[optB88-vdW//rev-vdW-DF2] CH3CH2I/Ru(0001) precovered with hfac at a density of 1.3 nm⁻², 1.59 nm² cell, hfac: hexafluoroacetylacetonate (remark: the same calculation in rev-vdW-DF2 missed its lab check on clean surfaces; the clean surface's cell may differ in width): ΔΔE_ads vs. clean surface (positive = weaker binding) = -0.36 eV
[r²SCAN+rVV10//rev-vdW-DF2] CH3CH2O adsorbed on Mo(110) precovered with 1.1 PhMe per nm², slab area 1.75 × 10⁻¹⁴ cm² per cell (remark: the same calculation in rev-vdW-DF2 missed its lab check on clean surfaces; the clean surface's cell may differ in width): ΔΔE_ads vs. clean surface (positive = weaker binding) = 0.08 eV
[optB88-vdW//rev-vdW-DF2] Rh(EtCp)(chd) adsorbed on Rh(211) precovered with 11.2 H per nm², 1.78 nm² cell, chd: 1,3-cyclohexadiene (remark: the same calculation in rev-vdW-DF2 missed its lab check on clean surfaces; an adsorbate's ring lies on the surface, and has nearly left its metal; it binds differently on the clean surface): ΔΔE_ads vs. clean surface (positive = weaker binding) = 0.86 eV
[RPBE//rev-vdW-DF2] CH3O(ads) on Ir(211) (1.6 CH3C5H4/nm² preadsorbed), slab area 1.82 × 10⁻¹⁴ cm² per cell (remark: the same calculation in rev-vdW-DF2 missed its lab check on clean surfaces; the clean surface's cell may differ in width): ΔΔE_ads vs. clean surface (positive = weaker binding) = 0.20 eV